r²SCAN run on BaCaHf2O6 in No. 26 finished: ΔHf = -3.6 eV atom⁻¹